DFT results

r2SCAN on r2SCAN+rVV10 geometries predicts that one H2O molecule in amorphous SiO2 of low density (at one cell's bottleneck, centred 3.02 Å from the nearest atom of the undisturbed glass, closest contact H to O 2.19 Å) (remark: not checked against measurements; the glass is a bond-switching model; what the saddle joins is unconfirmed; a lower path may be missing; the top is approximate, as no saddle converged) has a barrier to permeation (highest point of the easiest path through the glass, relative to the free gas) of -0.16 eV and a barrier to diffusion (highest point of the easiest path through the glass, relative to the lowest site) of 0.15 eV.